First-principles data

compound & symmetry & case & method & remark & result & measured \\
\hline
tetragonal intermetallic NdZn3Pb & I4mm & - & PBEsol & 4f moments left out & magnetization M 0.00 Bohr magnetons per atom & - \\
hexagonal zirconium dichloride (ZrCl2) & P6_3/mmc & - & r²SCAN+D4 & - & compression modulus 34 GPa & - \\
trigonal NbSc2C2Se & P-3m1 & (01-13) facet & r2SCAN & - & electron work function 4.05 eV & - \\
HgZnTe2 & P-4m2 & - & AMSET without the carriers' screening of phonons (r²SCAN's bands fitted to HSE06's, with spin-orbit coupling) & - & relative contribution of polar optical phonons to hole scattering in the pure crystal at 900 K 92 %; p-type power factor anisotropy at 900 K (AMSET, best-axis peak over worst-axis value at the same doping) 1.1; p-type PF_max (AMSET, best axis, 900 K) 14.7 μW/(cm K²); AMSET electrical conductivity at 900 K for a hole concentration of 10¹⁹ cm⁻³ 25 S/cm; AMSET-calculated mobility at 900 K for a hole concentration of 10¹⁹ cm⁻³ 15 cm² V⁻¹ s⁻¹ & - \\
orthorhombic zirconium sulfide (Zr9S) & Fddd & (111) facet & r2SCAN & - & E_surf 1.58 J m⁻² & - \\
tetragonal SnGeO2 & P4mm & gap: HSE06, wavelength: 248, period: 100, width: 30, height: 150 & an index that was given by hand & with an index that was given by hand & wire-grid extinction ratio (ER) at λ = 248 nm 59.6 dB; TM transmittance of the wire-grid polarizer at 248 nm 41 %; film RI at 248 nm 2.78; optical constant k of the film at 248 nm 1.56 & - \\
orthorhombic Sn2TeSe & Pmc2_1 & temperature: 300 & r²SCAN+rVV10 & - & κph ∥ c (300 K, BTE, r2SCAN) 0.67 W m⁻¹ K⁻¹ & - \\
cubic intermetallic MnFe3Co4 & Im-3m & - & r2SCAN & - & magnetization M 2.36 Bohr magnetons per atom & - \\
hexagonal strontium thorium silicide (SrTh3Si8) & P6/mmm & - & r2SCAN & - & ρ_calc 6.69 g/cm3; E_compound − E_competing phases 30 meV atom⁻¹; E_coh per atom 5.29 eV atom⁻¹; DOS(EF) 0.49 per eV per atom & - \\
monoclinic V2RhIn5Zn4O18 & C2/m & - & HSE06 & - & computed Eg 2.69 eV & - \\
monoclinic yttrium rhodium oxide (YRh3O6) & C2/m & - & HSE06 & - & computed Eg 3.34 eV & - \\
cubic calcium neodymium oxide (Ca3NdO4) & Pm-3m & compare: mixture & PBEsol & 4f levels left out & V_PBEsol 14.12 Å³/atom; E_form at the PBEsol level -2.938 eV atom⁻¹ & - \\
monoclinic Cs2ICl5 & P2_1/m & - & r2SCAN & - & magnetization M 0.00 Bohr magnetons per atom & - \\
trigonal Ta3BC2 & P-3m1 & - & r2SCAN & - & compression modulus 313 GPa & - \\
rhombohedral Pb2Ge3Te5 & R3m & - & r²SCAN+rVV10 & - & volume per atom 29.8 Å³/atom & - \\
cubic Si15C16P & I-43m & - & r2SCAN & - & heat of formation -0.25 eV atom⁻¹ & - \\
tetragonal intermetallic La2Cu3Ga5 & P4mm & - & r2SCAN & - & electrical resistivity of a square nanowire 8 nm wide at 300 K (r2SCAN) 31.0 micro-ohm cm & - \\
hexagonal gallium nitride & - & - & r2SCAN & - & r2SCAN high-frequency relative permittivity 5.45 & electronic permittivity = 5.4 (wurtzite) \\
ε1-copper germanide & - & - & PBEsol & - & shear modulus μ 52 GPa; Young modulus 140 GPa & - \\
hexagonal zirconium titanium beryllium boride (Zr3TiBe2B6) & P6/mmm & spin-orbit: if heavy & r2SCAN & - & ρph(300 K) along the best-conducting direction (r2SCAN, SOC-corrected where applicable) 12.00 micro-ohm cm; resistivity along the most resistive direction divided by that along the least resistive (r²SCAN, any spin-orbit correction included) 1.39; Ziman resistivity ρe-ph at T = 77 K (r²SCAN plus SOC correction, if any) 0.71 micro-ohm cm; temperature coefficient of the phonon-limited resistivity at 300 K 0.496 % per K; Drude relaxation time at 300 K (r2SCAN, with any spin-orbit correction) 18.2 fs; Drude plasma energy at the r2SCAN level, with any correction for the spin-orbit interaction 4.51 eV & - \\
ScInN2 & R-3m & - & r²SCAN+rVV10 & - & ρ_calc 6.54 g/cm3; E_coh per atom 5.21 eV atom⁻¹ & - \\
Sm7Mo7O30 & R-3 & - & r²SCAN+U & - & heat of formation -2.81 eV atom⁻¹ & - \\
rhombohedral intermetallic TiTa4W4Sn & R3m & - & Meep, on r²SCAN & - & wire grid polariser extinction ratio (ER) at 248 nm 35.8 dB; wire grid polariser transmission at 248 nm 48 % & - \\
triclinic CaP3NOF18 & P1 & - & r²SCAN+rVV10 & - & computed Eg 2.86 eV & - \\
tetragonal cesium manganese bromide (Cs3MnBr5) & I4/mcm & - & r²SCAN+U+rVV10 & - & ρ_calc 4.10 g/cm3; E_compound − E_competing phases 13 meV atom⁻¹ & density = 3.95 g/cm³ (Cs3CoCl5 type, X-ray density, X-ray powder diffraction) \\
monoclinic NH4AlGeO4 & Cc & - & HSE06 & - & computed direct gap Eg^dir 5.79 eV & - \\
monoclinic cesium scandium bromide (CsScBr4) & P2_1/c & temperature: 300 & Boltzmann equation in r²SCAN & - & mean phonon Γ/ω at 300 K (r2SCAN BTE) 9.68 % & - \\
orthorhombic CuK3O2F2 & Immm & - & r²SCAN+rVV10 & - & heat of formation -2.04 eV atom⁻¹ & - \\
monoclinic LaOSe & P2_1/c & (102) facet & r2SCAN & - & E_surf 0.44 J m⁻² & - \\
orthorhombic intermetallic Pr3Os & Pnma & - & r2SCAN & - & electron velocity at the Fermi level 2.21 10⁵ m/s & - \\
tetragonal intermetallic Mn3Fe4Co8Ga & P4/mmm & - & r2SCAN & - & ρ_calc 8.38 g/cm3; E_compound − E_competing phases 11 meV atom⁻¹; E_coh per atom 4.53 eV atom⁻¹; DOS(EF) 0.33 per eV per atom & - \\
monoclinic tetrafluoroethylene (C2F4) & P2_1/c & - & rev-vdW-DF2 & - & volume per atom 12.9 Å³/atom & - \\